Computed values

amorphous ternary oxide containing indium and zinc in a mole ratio of 1 to 2, O atom (bonded to 1 In and 3 Zn; 3.16 Å from the defect) at an O vacancy (charge +2; the missing O was bonded to 5 Zn; nearest metals Zn at 2.0 Å, Zn at 2.1 Å, Zn at 2.1 Å, Zn at 2.5 Å and Zn at 2.5 Å) / LAK on r2SCAN geometries (remark: such values missed their lab check; a learned potential made the glass; includes a lasting rearrangement of the glass) / ¹⁷O quadrupolar coupling constant C_Q 2.21 MHz
amorphous In-Ga oxide (In:Ga = 1:2), O atom (bonded to 1 In and 2 Ga; 1.72 Å from the defect) at interstitial H (charge -1; as a hydroxyl; nearest metals Ga at 2.5 Å, In at 2.6 Å, Ga at 2.8 Å, In at 2.9 Å and Ga at 2.9 Å) / LAK on r2SCAN geometries (remark: such values missed their lab check; a learned potential made the glass; metals trap two of the electrons, and in HSE06 such forms are almost never as stable as charge +1; includes a lasting rearrangement of the glass; the sign means little, as η is near 1) / ¹⁷O quadrupolar coupling constant C_Q -3.92 MHz
amorphous In-Zn oxide (In:Zn = 5:1), O atom (bonded to 3 In; 3.78 Å from the defect) at interstitial H (charge +1; as a hydroxyl; nearest metals In at 2.4 Å, In at 2.6 Å, Zn at 2.8 Å, In at 2.8 Å and In at 2.8 Å) / LAK on r2SCAN geometries (remark: such values missed their lab check; a learned potential made the glass) / ¹⁷O quadrupolar coupling constant C_Q 4.85 MHz
amorphous mixed oxide of indium, gallium and zinc in the atomic proportions 10:1:1, O atom (bonded to 4 In; 3.70 Å from the defect) at an O vacancy (charge +2; the missing O was bonded to 2 In and 1 Zn; nearest metals In at 2.4 Å, Zn at 2.5 Å, In at 2.6 Å, In at 3.3 Å and In at 3.6 Å) / r2SCAN meta-GGA (remark: such values missed their lab check; a learned potential made the glass; the structure isn't a minimum in HSE06; includes a lasting rearrangement of the glass) / ¹⁷O quadrupolar coupling constant C_Q 2.93 MHz / electric-field-gradient (EFG) asymmetry η 0.69
non-crystalline InGaZnO4 formed by cooling at 3 kelvin per picosecond, O atom (bonded to 1 In, 2 Ga and 1 Zn; 2.59 Å from the defect) at an O vacancy holding one H (charge -1; as H on metal; the missing O was bonded to 2 Ga and 2 Zn; nearest metals Ga at 1.6 Å, Zn at 1.7 Å, Zn at 2.0 Å, Ga at 2.5 Å and Zn at 3.4 Å) / HSE06 on r2SCAN geometries (remark: such values missed their lab check; a learned potential made the glass; it may ionize in a larger cell; metals trap two of the electrons, and in HSE06 such forms are almost never as stable as charge +1) / ¹⁷O quadrupolar coupling constant C_Q -4.20 MHz
amorphous In-Ga-Zn oxide (In:Ga:Zn = 3:2:1), O atom (bonded to 3 In and 1 Ga; 2.95 Å from the defect) at interstitial H (charge -1; as H on metal; nearest metals In at 1.8 Å, Ga at 2.5 Å, Zn at 2.7 Å, In at 3.0 Å and Ga at 3.1 Å) / LAK on r2SCAN geometries (remark: such values missed their lab check; a learned potential made the glass; usually not the lowest form at this charge) / ¹⁷O quadrupolar coupling constant C_Q 1.89 MHz
amorphous In-Ga-Zn oxide (In:Ga:Zn = 1:3:6), O atom (bonded to 2 Ga and 2 Zn; 3.11 Å from the defect) at an O vacancy (charge 0; the missing O was bonded to 4 Zn; nearest metals Zn at 1.6 Å, Zn at 1.8 Å, Zn at 1.9 Å, Zn at 2.6 Å and Ga at 3.5 Å) / r2SCAN meta-GGA (remark: such values missed their lab check; a learned potential made the glass) / ¹⁷O quadrupolar coupling constant C_Q 3.58 MHz / electric-field-gradient (EFG) asymmetry η 0.83
amorphous Ga-Zn oxide (Ga:Zn = 2:1), O atom (bonded to 1 Ga and 2 Zn; 3.58 Å from the defect) at interstitial H (charge +1; as a hydroxyl; nearest metals Ga at 2.4 Å, Zn at 2.5 Å, Ga at 2.6 Å, Ga at 3.0 Å and Ga at 3.1 Å) / r2SCAN meta-GGA (remark: such values missed their lab check; a learned potential made the glass; the sign means little, as η is near 1) / ¹⁷O quadrupolar coupling constant C_Q 4.60 MHz / electric-field-gradient (EFG) asymmetry η 0.93
amorphous In-Zn oxide (In:Zn = 2:1), O atom (bonded to 2 In and 2 Zn at 1.99 to 2.25 Å), defect-free, quenched sample 8 / r2SCAN with semicore states (remark: such values missed their lab check; a learned potential made the glass) / ¹⁷O quadrupolar coupling constant C_Q 4.53 MHz
Ga2O3 (amorphous), O atom (bonded to 3 Ga at 1.86 to 1.95 Å) (the lower in coupling of 2 such), defect-free, quenched sample 6 / r2SCAN with semicore states (remark: such values missed their lab check; a learned potential made the glass) / ¹⁷O quadrupolar coupling constant C_Q 6.08 MHz
amorphous ternary oxide containing indium and gallium in a mole ratio of 1 to 1, O atom (bonded to 3 In; 3.07 Å from the defect) at an O vacancy with one H 3.3 Å away (charge -1; as H on metal; the missing O was bonded to 1 In and 2 Ga; the metals nearest to the vacant site are In at 1.5 Å, Ga at 1.7 Å, Ga at 2.7 Å, Ga at 3.5 Å and In at 3.7 Å) / r2SCAN meta-GGA (remark: such values missed their lab check; a learned potential made the glass; metals trap two of the electrons, and in HSE06 such forms are almost never as stable as charge +1) / ¹⁷O quadrupolar coupling constant C_Q 5.17 MHz / electric-field-gradient (EFG) asymmetry η 0.70
amorphous In-Ga-Zn oxide (In:Ga:Zn = 4:1:1), O atom (bonded to 2 In and 1 Ga at 1.91 to 2.17 Å), defect-free, quenched sample 5 / r2SCAN with semicore states (remark: such values missed their lab check; a learned potential made the glass) / ¹⁷O quadrupolar coupling constant C_Q 3.15 MHz
amorphous mixed oxide of indium, gallium and zinc in the atomic proportions 5:1:6, O atom (bonded to 1 In, 1 Ga and 2 Zn; 3.97 Å from the defect) at interstitial H (charge -1; as a hydroxyl; nearest metals Zn at 2.4 Å, Zn at 2.4 Å, Zn at 2.4 Å, Ga at 2.6 Å and In at 2.7 Å) / r2SCAN meta-GGA (remark: such values missed their lab check; a learned potential made the glass; it may ionize in a larger cell; metals trap two of the electrons, and in HSE06 such forms are almost never as stable as charge +1; includes a lasting rearrangement of the glass) / ¹⁷O quadrupolar coupling constant C_Q -2.71 MHz / electric-field-gradient (EFG) asymmetry η 0.30
amorphous Ga-Zn oxide (Ga:Zn = 1:5), O atom (neighbours Ga at 1.87 Å (which has 4 O), Zn at 1.99 Å (4 O), Zn at 2.01 Å (3 O), Zn at 2.05 Å (5 O); 3.15 Å from the defect) at an O vacancy holding one H (charge +1; as H on metal; the missing O was bonded to 2 Ga and 1 Zn; nearest metals Ga at 1.7 Å, Zn at 2.0 Å, Ga at 2.9 Å, Zn at 3.1 Å and Ga at 3.4 Å) / r2SCAN meta-GGA (remark: such values missed their lab check; a learned potential made the glass) / ¹⁷O quadrupolar coupling constant C_Q 1.68 MHz / electric-field-gradient (EFG) asymmetry η 0.11
amorphous ternary oxide containing indium and gallium in a mole ratio of 1 to 5, O atom (bonded to 3 Ga at 1.82 to 1.94 Å), defect-free, quenched sample 6 / LAK on r2SCAN geometries (remark: such values missed their lab check; a learned potential made the glass) / ¹⁷O quadrupolar coupling constant C_Q 5.61 MHz
amorphous mixed oxide of indium, gallium and zinc in the atomic proportions 2:3:1, O atom (bonded to 3 In and 1 Ga at 1.98 to 2.28 Å), defect-free, quenched sample 8 / LAK on r2SCAN geometries (remark: such values missed their lab check; a learned potential made the glass) / ¹⁷O quadrupolar coupling constant C_Q -2.47 MHz
amorphous ternary oxide containing indium and gallium in a mole ratio of 2 to 1, O atom (bonded to 3 In and 1 Ga; 3.11 Å from the defect) at an O vacancy (charge +2; the missing O was bonded to 2 In and 1 Ga; nearest metals Ga at 2.0 Å, In at 2.3 Å, In at 2.6 Å, Ga at 2.9 Å and Ga at 3.7 Å) / HSE06 on r2SCAN geometries (remark: such values missed their lab check; a learned potential made the glass; the sign means little, as η is near 1) / ¹⁷O quadrupolar coupling constant C_Q -3.33 MHz
amorphous ternary oxide containing indium and zinc in a mole ratio of 1 to 1, O atom (bonded to 2 In and 2 Zn; 3.21 Å from the defect) at an O vacancy with one H 4.6 Å away (charge -1; as H on metal; the missing O was bonded to 3 In and 1 Zn; the metals nearest to the vacant site are In at 1.7 Å, In at 2.3 Å, In at 2.5 Å, In at 2.5 Å and Zn at 3.5 Å) / r2SCAN meta-GGA (remark: such values missed their lab check; a learned potential made the glass; it may ionize in a larger cell; metals trap two of the electrons, and in HSE06 such forms are almost never as stable as charge +1; the sign means little, as η is near 1) / ¹⁷O quadrupolar coupling constant C_Q 1.28 MHz / electric-field-gradient (EFG) asymmetry η 0.97
amorphous ternary oxide containing gallium and zinc in a mole ratio of 1 to 1, O atom (bonded to 2 Ga and 1 Zn; 3.35 Å from the defect) at interstitial H (charge -1; as H on metal; nearest metals Zn at 1.7 Å, Zn at 1.7 Å, Zn at 2.8 Å, Zn at 3.1 Å and Ga at 3.2 Å) / LAK on r2SCAN geometries (remark: such values missed their lab check; a learned potential made the glass; usually not the lowest form at this charge) / ¹⁷O quadrupolar coupling constant C_Q 4.68 MHz
amorphous ternary oxide containing indium and zinc in a mole ratio of 1 to 5, O atom (bonded to 4 Zn; 2.90 Å from the defect) at an O vacancy (charge 0; the missing O was bonded to 1 In and 3 Zn; nearest metals Zn at 1.7 Å, Zn at 1.9 Å, Zn at 2.0 Å, In at 2.6 Å and Zn at 3.1 Å) / LAK on r2SCAN geometries (remark: such values missed their lab check; a learned potential made the glass; it may ionize in a larger cell) / ¹⁷O quadrupolar coupling constant C_Q 2.76 MHz
amorphous mixed oxide of indium, gallium and zinc in the atomic proportions 1:4:1, O atom (bonded to 1 In and 2 Ga; 3.14 Å from the defect) at an O vacancy (charge +2; the missing O was bonded to 1 In and 3 Ga; nearest metals Ga at 2.1 Å, Ga at 2.2 Å, Ga at 2.3 Å, In at 2.5 Å and Ga at 3.1 Å) / r2SCAN meta-GGA (remark: such values missed their lab check; a learned potential made the glass; includes a lasting rearrangement of the glass) / ¹⁷O quadrupolar coupling constant C_Q 5.19 MHz / electric-field-gradient (EFG) asymmetry η 0.50
amorphous mixed oxide of indium, gallium and zinc in the atomic proportions 2:1:2, O atom (bonded to 2 In, 1 Ga and 1 Zn; 3.13 Å from the defect) at an O vacancy with one H 2.1 Å away (charge -1; as H on metal; the missing O was bonded to 3 In and 1 Zn; the metals nearest to the vacant site are Zn at 1.7 Å, In at 1.7 Å, In at 2.1 Å, In at 2.6 Å and Zn at 3.6 Å) / LAK on r2SCAN geometries (remark: such values missed their lab check; a learned potential made the glass; it may ionize in a larger cell; metals trap two of the electrons, and in HSE06 such forms are almost never as stable as charge +1) / ¹⁷O quadrupolar coupling constant C_Q -3.28 MHz
amorphous In-Ga oxide (In:Ga = 3:1), O atom (bonded to 2 In and 1 Ga; 2.39 Å from the defect) at interstitial H (charge -1; as H on metal; nearest metals In at 1.8 Å, Ga at 2.1 Å, In at 2.7 Å, In at 2.9 Å and In at 3.3 Å) / HSE06 on r2SCAN geometries (remark: such values missed their lab check; a learned potential made the glass; usually not the lowest form at this charge) / ¹⁷O quadrupolar coupling constant C_Q 3.92 MHz
amorphous Ga-Zn oxide (Ga:Zn = 1:2), O atom (bonded to 2 Ga and 1 Zn; to 2 Ga and 2 Zn without the defect; 2.93 Å from the defect) at interstitial H (charge -1; as H on metal; nearest metals Zn at 1.6 Å, Zn at 1.7 Å, Ga at 2.7 Å, Zn at 3.0 Å and Ga at 3.5 Å) / r2SCAN meta-GGA (remark: such values missed their lab check; a learned potential made the glass; usually not the lowest form at this charge; includes a lasting rearrangement of the glass) / ¹⁷O quadrupolar coupling constant C_Q 3.76 MHz / electric-field-gradient (EFG) asymmetry η 0.84
amorphous mixed oxide of indium, gallium and zinc in the atomic proportions 2:1:3, O atom (bonded to 2 In and 1 Zn; 3.36 Å from the defect) at an O vacancy (charge 0; the missing O was bonded to 2 In and 2 Zn; nearest metals In at 1.6 Å, Zn at 1.8 Å, In at 2.3 Å, Zn at 2.5 Å and Zn at 3.4 Å) / HSE06 on r2SCAN geometries (remark: such values missed their lab check; a learned potential made the glass) / ¹⁷O quadrupolar coupling constant C_Q 5.09 MHz
amorphous In-Ga-Zn oxide (In:Ga:Zn = 3:1:1), O atom (bonded to 3 In and 1 Ga; 3.58 Å from the defect) at an O vacancy with one H 2.2 Å away (charge -1; as H on metal; the missing O was bonded to 4 In; the metals nearest to the vacant site are In at 1.8 Å, In at 2.0 Å, In at 2.4 Å, In at 2.6 Å and In at 3.7 Å) / LAK on r2SCAN geometries (remark: such values missed their lab check; a learned potential made the glass; it may ionize in a larger cell; metals trap two of the electrons, and in HSE06 such forms are almost never as stable as charge +1) / ¹⁷O quadrupolar coupling constant C_Q 2.38 MHz
amorphous mixed oxide of indium, gallium and zinc in the atomic proportions 3:1:2, O atom (bonded to 3 In and 1 Zn; 3.37 Å from the defect) at an O vacancy holding one H (charge -1; as H on metal; the missing O was bonded to 1 In and 2 Zn; nearest metals Zn at 1.8 Å, In at 1.9 Å, Zn at 1.9 Å, In at 3.1 Å and Ga at 3.5 Å) / LAK on r2SCAN geometries (remark: such values missed their lab check; a learned potential made the glass; it may ionize in a larger cell; metals trap two of the electrons, and in HSE06 such forms are almost never as stable as charge +1) / ¹⁷O quadrupolar coupling constant C_Q 1.72 MHz
amorphous Ga-Zn oxide (Ga:Zn = 5:1), O atom (bonded to 3 Ga at 1.84 to 1.98 Å), defect-free, quenched sample 5 / r2SCAN with semicore states (remark: such values missed their lab check; a learned potential made the glass; the sign means little, as η is near 1) / ¹⁷O quadrupolar coupling constant C_Q 4.50 MHz
amorphous In-Ga-Zn oxide (In:Ga:Zn = 1:1:2), O atom (bonded to 2 In and 2 Zn; 3.88 Å from the defect) at interstitial H (charge +1; as a hydroxyl; nearest metals Zn at 2.5 Å, Zn at 2.5 Å, In at 2.7 Å, In at 2.7 Å and In at 2.7 Å) / LAK on r2SCAN geometries (remark: such values missed their lab check; a learned potential made the glass; includes a lasting rearrangement of the glass; the sign means little, as η is near 1) / ¹⁷O quadrupolar coupling constant C_Q 1.06 MHz
amorphous In-Ga-Zn oxide (In:Ga:Zn = 2:1:1), O atom (bonded to 3 In; 3.59 Å from the defect) at two interstitial H from a split H2 (charge 0; as one H on metal and a hydroxyl; the metals nearest to either H are In at 1.7 Å, Zn at 2.5 Å, Ga at 2.6 Å, In at 2.6 Å and Ga at 3.0 Å) / LAK on r2SCAN geometries (remark: such values missed their lab check; a learned potential made the glass; the structure isn't a minimum in HSE06) / ¹⁷O quadrupolar coupling constant C_Q 4.14 MHz
amorphous In-Zn oxide (In:Zn = 1:3), O atom (bonded to 4 Zn; 2.98 Å from the defect) at two interstitial H from a split H2 (charge 0; as one H on metal and a hydroxyl; the metals nearest to either H are Zn at 1.6 Å, Zn at 1.7 Å, Zn at 2.5 Å, Zn at 2.5 Å and In at 2.7 Å) / HSE06 on r2SCAN geometries (remark: such values missed their lab check; a learned potential made the glass; includes a lasting rearrangement of the glass) / ¹⁷O quadrupolar coupling constant C_Q -2.16 MHz